We ran r²SCAN + harmonic transition-state theory on a regular Hf-O bond near the interface of amorphous HfO2 on amorphous SiO2 (2.1 Å into the amorphous HfO2 from interface 1, total charge 0, reaction: Hf-O + H2 → Hf-H + H-O) (remark: one path at one site in one model; only H's modes are counted; no tunnelling; not checked against measurements) and found that its kinetic isotope effect on the forward rate, hydrogen over deuterium (at 125 °C) is 1.4, its kinetic isotope effect on the forward rate, hydrogen over deuterium (at 400 °C) is 1.7, its kinetic isotope effect on the reverse rate, hydrogen over deuterium (at 125 °C) is 3.4 and its kinetic isotope effect on the reverse rate, hydrogen over deuterium (at 400 °C) is 2.3.
When an O vacancy near the interface of amorphous SiO2 on amorphous InGaZnO4 (model 2) (1.8 Å into the amorphous SiO2 from interface 1, total charge 0, reaction: Si-Si + NH3 → Si-NH2 + H-Si) is calculated with r²SCAN + harmonic transition-state theory (remark: one path at one site in one model; may include a change elsewhere in the stack; more than one step, with one saddle converged; only H's modes are counted, with one too many at the saddle; no tunnelling; not checked against measurements), the kinetic isotope effect on the forward rate, hydrogen over deuterium (at 125 °C) is 1.1, the kinetic isotope effect on the forward rate, hydrogen over deuterium (at 400 °C) is 1.0, the kinetic isotope effect on the reverse rate, hydrogen over deuterium (at 125 °C) is 0.5 and the kinetic isotope effect on the reverse rate, hydrogen over deuterium (at 400 °C) is 0.7.
When a Si dangling bond (backed by two O and one Si) near the interface of SiO2 on Si(001) (model 2) (0.9 Å into the amorphous SiO2 from interface 1, total charge 0, reaction: Si• + HF → Si-F + H) is calculated with r²SCAN + harmonic transition-state theory (remark: one path at one site in one model; a route with other bond changes is lower; the released atom ends up bonded, not free; an end point may not be fully relaxed; more than one step, with one saddle converged; only H's modes are counted; no tunnelling; not checked against measurements), the kinetic isotope effect on the forward rate, hydrogen over deuterium (at 125 °C) is 5.0 and the kinetic isotope effect on the forward rate, hydrogen over deuterium (at 400 °C) is 2.8.
When a Si dangling bond (backed by three Si) near the interface of Al2O3 on Si(001) (0.5 Å into the Si from interface 2, the lower (001) face of Si against Al2O3, total charge 0, reaction: Si-H → bare Si + H in a nearby bond) is calculated with r²SCAN + harmonic transition-state theory (remark: one path at one site in one model; only H's modes are counted; no tunnelling; the same calculation in HSE06 missed its lab check), the kinetic isotope effect on the forward rate, hydrogen over deuterium (at 125 °C) is 1.9, the kinetic isotope effect on the forward rate, hydrogen over deuterium (at 400 °C) is 1.6, the kinetic isotope effect on the reverse rate, hydrogen over deuterium (at 125 °C) is 1.8 and the kinetic isotope effect on the reverse rate, hydrogen over deuterium (at 400 °C) is 1.6.
When ordinary oxygen site in the vicinity of the interface of amorphous Al$_2$O$_3$ on amorphous InGa$_3$Zn$_2$O$_8$ (0.8 Å into the amorphous InGa3Zn2O8 from interface 2, total charge +1, reaction: O-H → H on another O, sought towards the channel's middle) is calculated with r²SCAN + harmonic transition-state theory (remark: one path at one site in one model; an end point may not be fully relaxed; a higher saddle may be missing; the path dips below its start; the reactants have a lower arrangement; only H's modes are counted; no tunnelling; not checked against measurements), the kinetic isotope effect on the forward rate, hydrogen over deuterium (at 125 °C) is 1.0 and the kinetic isotope effect on the forward rate, hydrogen over deuterium (at 400 °C) is 1.1.
When a Si dangling bond (backed by three Si) near the interface of HfSiO4 on Si(001) (0.5 Å into the Si from interface 2, the lower (001) face of Si against HfSiO4, total charge +1, reaction: Si-H + H on an anion → bare Si + H2) is calculated with r²SCAN + harmonic transition-state theory (remark: one path at one site in one model; the H2 is bound to the site; the reactants have a lower arrangement; only H's modes are counted, with one too many at the saddle; no tunnelling; the same calculation in HSE06 missed its lab check), the kinetic isotope effect on the forward rate, hydrogen over deuterium (at 125 °C) is 2.4 and the kinetic isotope effect on the forward rate, hydrogen over deuterium (at 400 °C) is 1.5.
We ran r²SCAN + harmonic transition-state theory on a-La$_2$O$_3$/a-SiO$_2$ interface with a nearby oxygen vacancy (6.1 Å into the amorphous La2O3 from interface 1, total charge +1, reaction: H in the O vacancy → the vacancy + H on a nearby anion) (remark: one path at one site in one model; a lower spin state wasn't relaxed; only H's modes are counted; no tunnelling; not checked against measurements) and found that its kinetic isotope effect on the forward rate, hydrogen over deuterium (at 125 °C) is 1.3, its kinetic isotope effect on the forward rate, hydrogen over deuterium (at 400 °C) is 1.4, its kinetic isotope effect on the reverse rate, hydrogen over deuterium (at 125 °C) is 4.6 and its kinetic isotope effect on the reverse rate, hydrogen over deuterium (at 400 °C) is 2.6.
When intact Al–O bond near the amorphous Al$_2$O$_3$/amorphous InGaZn$_4$O$_7$ interface (1.3 Å into the amorphous Al2O3 from interface 2, total charge 0, reaction: Al-O + H2 → Al-H + H-O) is calculated with r²SCAN + harmonic transition-state theory (remark: one path at one site in one model; more than one step, with one saddle converged; only H's modes are counted, with one too many at the saddle; no tunnelling; not checked against measurements), the kinetic isotope effect on the forward rate, hydrogen over deuterium (at 125 °C) is 0.5, the kinetic isotope effect on the forward rate, hydrogen over deuterium (at 400 °C) is 0.8, the kinetic isotope effect on the reverse rate, hydrogen over deuterium (at 125 °C) is 0.8 and the kinetic isotope effect on the reverse rate, hydrogen over deuterium (at 400 °C) is 0.9.
When an O vacancy near the a-Al$_2$O$_3$/c-In$_2$O$_3$(001) (bixbyite) interface (5.2 Å into the amorphous Al2O3 from interface 1, total charge +1, reaction: H in the O vacancy → the vacancy + H on a nearby anion) is calculated with r²SCAN + harmonic transition-state theory (remark: one path at one site in one model; may include a change elsewhere in the stack; only H's modes are counted; no tunnelling; not checked against measurements), the kinetic isotope effect on the forward rate, hydrogen over deuterium (at 125 °C) is 2.3 and the kinetic isotope effect on the forward rate, hydrogen over deuterium (at 400 °C) is 1.8.
When an O vacancy near the interface of SiO2 on Si0.75Ge0.25(001) strained to Si (0.9 Å into the Si0.75Ge0.25 from interface 1, total charge 0, reaction: Si-Si + HF → Si-F + H-Si) is calculated with r²SCAN + harmonic transition-state theory (remark: one path at one site in one model; the reactants have a lower arrangement; only H's modes are counted, with one too many at the saddle; no tunnelling; not checked against measurements), the kinetic isotope effect on the forward rate, hydrogen over deuterium (at 125 °C) is 2.0 and the kinetic isotope effect on the forward rate, hydrogen over deuterium (at 400 °C) is 1.5.
When an O vacancy near the interface of amorphous HfO2 on amorphous Al2O3 (0.1 Å into the amorphous Al2O3 from interface 1, total charge 0, reaction: the O vacancy + H2 → 2 H on its cations) is calculated with r²SCAN + harmonic transition-state theory (remark: one path at one site in one model; more than one step, with one saddle converged; a lower spin state wasn't relaxed; only H's modes are counted, with one too many at the saddle; no tunnelling; not checked against measurements), the kinetic isotope effect on the forward rate, hydrogen over deuterium (at 125 °C) is 1.2, the kinetic isotope effect on the forward rate, hydrogen over deuterium (at 400 °C) is 1.2, the kinetic isotope effect on the reverse rate, hydrogen over deuterium (at 125 °C) is 1.0 and the kinetic isotope effect on the reverse rate, hydrogen over deuterium (at 400 °C) is 0.9.
We ran r²SCAN + harmonic transition-state theory on Si dangling bond back-bonded to two N and one O near the Si$_4$O$_5$N$_2$/Si(001) interface (1.9 Å into the amorphous Si4O5N2 from interface 1, total charge 0, reaction: Si• + H2 → Si-H + H) (remark: one path at one site in one model; only H's modes are counted; no tunnelling; not checked against measurements) and found that its kinetic isotope effect on the forward rate, hydrogen over deuterium (at 125 °C) is 4.4, its kinetic isotope effect on the forward rate, hydrogen over deuterium (at 400 °C) is 2.8, its kinetic isotope effect on the reverse rate, hydrogen over deuterium (at 125 °C) is 2.0 and its kinetic isotope effect on the reverse rate, hydrogen over deuterium (at 400 °C) is 1.7.
We ran r²SCAN + harmonic transition-state theory on a-HfO$_2$/a-In$_3$GaZn$_2$O$_8$ interface with a nearby oxygen vacancy (0.8 Å into the amorphous HfO2 from interface 1, total charge +2, reaction: H in the O vacancy + H on a nearby anion → the vacancy + H2) (remark: one path at one site in one model; the reactants have a lower arrangement; only H's modes are counted, with one too many at the saddle; no tunnelling; not checked against measurements) and found that its kinetic isotope effect on the forward rate, hydrogen over deuterium (at 125 °C) is 0.9 and its kinetic isotope effect on the forward rate, hydrogen over deuterium (at 400 °C) is 1.0.
We ran r²SCAN + harmonic transition-state theory on a-Al$_2$O$_3$/a-In$_3$GaZn$_2$O$_8$ interface with a nearby oxygen vacancy (1.4 Å into the amorphous Al2O3 from interface 2, total charge +2, reaction: H in the O vacancy + H on a nearby anion → the vacancy + H2) (remark: one path at one site in one model; the reactants have a lower arrangement; only H's modes are counted, with one too many at the saddle; no tunnelling; not checked against measurements) and found that its kinetic isotope effect on the forward rate, hydrogen over deuterium (at 125 °C) is 1.9 and its kinetic isotope effect on the forward rate, hydrogen over deuterium (at 400 °C) is 1.3.
We ran r²SCAN + harmonic transition-state theory on a vacant oxygen site near the boundary between (11$\bar{2}$0)-oriented ZnO and its amorphous Al$_2$O$_3$ overlayer (2.1 Å into the amorphous Al2O3 from interface 1, total charge +1, reaction: H in the O vacancy → the vacancy + H on a nearby anion) (remark: one path at one site in one model; only H's modes are counted; no tunnelling; not checked against measurements) and found that its kinetic isotope effect on the forward rate, hydrogen over deuterium (at 125 °C) is 2.0 and its kinetic isotope effect on the forward rate, hydrogen over deuterium (at 400 °C) is 1.6.
We ran r²SCAN + harmonic transition-state theory on a Ga DB backed by three N atoms near the GaN(0001)/HfO$_2$ interface (0.7 Å into the GaN from interface 1, the Ga face, (0001), of GaN against HfO2, total charge +1, reaction: Ga-H + H on an anion → bare Ga + H2) (remark: one path at one site in one model; only H's modes are counted; no tunnelling; not checked against measurements) and found that its kinetic isotope effect on the forward rate, hydrogen over deuterium (at 125 °C) is 3.6, its kinetic isotope effect on the forward rate, hydrogen over deuterium (at 400 °C) is 2.3, its kinetic isotope effect on the reverse rate, hydrogen over deuterium (at 125 °C) is 2.2 and its kinetic isotope effect on the reverse rate, hydrogen over deuterium (at 400 °C) is 2.0.
When a regular Hf-O bond near the interface of orthorhombic Hf0.5Zr0.5O2(100) on amorphous SiO2 (0.2 Å into the orthorhombic Hf0.5Zr0.5O2 from interface 1, total charge 0, reaction: Hf-O + H2 → Hf-H + H-O) is calculated with r²SCAN + harmonic transition-state theory (remark: one path at one site in one model; only H's modes are counted; no tunnelling; not checked against measurements), the kinetic isotope effect on the forward rate, hydrogen over deuterium (at 125 °C) is 0.9, the kinetic isotope effect on the forward rate, hydrogen over deuterium (at 400 °C) is 1.3, the kinetic isotope effect on the reverse rate, hydrogen over deuterium (at 125 °C) is 2.1 and the kinetic isotope effect on the reverse rate, hydrogen over deuterium (at 400 °C) is 1.7.
When an As dangling bond backed by one As atom, one Ga atom and one In atom near the Al$_2$O$_3$ interface with the As-terminated (001) face of In$_{0.5}$Ga$_{0.5}$As (1.4 Å into the In0.5Ga0.5As from interface 2, the lower As-terminated (001) face of In0.5Ga0.5As against Al2O3, total charge -1, reaction: As-H + H in a bond of the channel → bare As + H2) is calculated with r²SCAN + harmonic transition-state theory (remark: one path at one site in one model; the bonds that change differ from those named; only H's modes are counted; no tunnelling; not checked against measurements), the kinetic isotope effect on the forward rate, hydrogen over deuterium (at 125 °C) is 3.2, the kinetic isotope effect on the forward rate, hydrogen over deuterium (at 400 °C) is 2.1, the kinetic isotope effect on the reverse rate, hydrogen over deuterium (at 125 °C) is 3.9 and the kinetic isotope effect on the reverse rate, hydrogen over deuterium (at 400 °C) is 2.6.
We ran r²SCAN + harmonic transition-state theory on a N3≡Ga• dangling bond near the Si$_3$N$_4$/GaN polar-face interfaces (0.6 Å into the GaN from interface 1, the Ga face, (0001), of GaN against Si3N4, total charge 0, reaction: Ga-H + H′2 → Ga-H′ + HH′) (remark: one path at one site in one model; only H's modes are counted; no tunnelling; not checked against measurements) and found that its kinetic isotope effect on the forward rate, hydrogen over deuterium (at 125 °C) is 2.0, its kinetic isotope effect on the forward rate, hydrogen over deuterium (at 400 °C) is 1.7, its kinetic isotope effect on the reverse rate, hydrogen over deuterium (at 125 °C) is 2.0 and its kinetic isotope effect on the reverse rate, hydrogen over deuterium (at 400 °C) is 1.7.
We ran r²SCAN + harmonic transition-state theory on a Si dangling bond (backed by one Ge, one O and one Si) near the interface of HfO2/SiO2 on Si0.75Ge0.25(001) strained to Si (0.6 Å into the Si0.75Ge0.25 from interface 1, the upper (001) face of Si0.75Ge0.25 against SiO2, total charge 0, reaction: Si• + H2S → Si-SH + H) (remark: one path at one site in one model; the released atom ends up bonded, not free; more than one step, with one saddle converged; only H's modes are counted, with one too many at the saddle; no tunnelling; not checked against measurements) and found that its kinetic isotope effect on the forward rate, hydrogen over deuterium (at 125 °C) is 0.9, its kinetic isotope effect on the forward rate, hydrogen over deuterium (at 400 °C) is 0.9, its kinetic isotope effect on the reverse rate, hydrogen over deuterium (at 125 °C) is 0.6 and its kinetic isotope effect on the reverse rate, hydrogen over deuterium (at 400 °C) is 0.7.
When a-Al$_2$O$_3$/a-InGaZnO$_4$ interface with a nearby oxygen vacancy (5.1 Å into the amorphous Al2O3 from interface 2, total charge 0, reaction: the O vacancy + H2 → 2 H on its cations) is calculated with r²SCAN + harmonic transition-state theory (remark: one path at one site in one model; only H's modes are counted; no tunnelling; not checked against measurements), the kinetic isotope effect on the forward rate, hydrogen over deuterium (at 125 °C) is 2.8, the kinetic isotope effect on the forward rate, hydrogen over deuterium (at 400 °C) is 2.3, the kinetic isotope effect on the reverse rate, hydrogen over deuterium (at 125 °C) is 2.3 and the kinetic isotope effect on the reverse rate, hydrogen over deuterium (at 400 °C) is 1.8.
We ran r²SCAN + harmonic transition-state theory on an N dangling bond bonded to two Si, close to the interface of Si$_2$N$_2$O on (001) Si (4.6 Å into the amorphous Si2N2O from interface 1, total charge 0, reaction: N-H + H′2 → N-H′ + HH′) (remark: one path at one site in one model; more than one step, with one saddle converged; only H's modes are counted; no tunnelling; not checked against measurements) and found that its kinetic isotope effect on the forward rate, hydrogen over deuterium (at 125 °C) is 4.4, its kinetic isotope effect on the forward rate, hydrogen over deuterium (at 400 °C) is 3.1, its kinetic isotope effect on the reverse rate, hydrogen over deuterium (at 125 °C) is 4.4 and its kinetic isotope effect on the reverse rate, hydrogen over deuterium (at 400 °C) is 3.1.
We ran r²SCAN + harmonic transition-state theory on an O vacancy near the interface of amorphous ZrO2 on amorphous SiO2 (1.2 Å into the amorphous ZrO2 from interface 1, total charge +2, reaction: H in the O vacancy + H on a nearby anion → the vacancy + H2) (remark: one path at one site in one model; an end point may not be fully relaxed; only H's modes are counted, with one too many at the saddle; no tunnelling; not checked against measurements) and found that its kinetic isotope effect on the forward rate, hydrogen over deuterium (at 125 °C) is 1.7, its kinetic isotope effect on the forward rate, hydrogen over deuterium (at 400 °C) is 1.3, its kinetic isotope effect on the reverse rate, hydrogen over deuterium (at 125 °C) is 0.9 and its kinetic isotope effect on the reverse rate, hydrogen over deuterium (at 400 °C) is 1.1.
When a Si dangling bond (backed by two Si and one Ge, a centre of the Pb family) near the interface of SiO$_2$ on Si$_{0.5}$Ge$_{0.5}$(001) with the in-plane lattice parameter of the Si$_{0.5}$Ge$_{0.5}$ fixed to that of Si (0.9 Å into the Si0.5Ge0.5 from interface 1, total charge 0, reaction: Si• + H2 → Si-H + H) is calculated with r²SCAN + harmonic transition-state theory (remark: one path at one site in one model; the released atom ends up bonded, not free; the reactants have a lower arrangement; only H's modes are counted; no tunnelling; the same calculation in HSE06 missed its lab check), the kinetic isotope effect on the forward rate, hydrogen over deuterium (at 125 °C) is 4.6 and the kinetic isotope effect on the forward rate, hydrogen over deuterium (at 400 °C) is 2.8.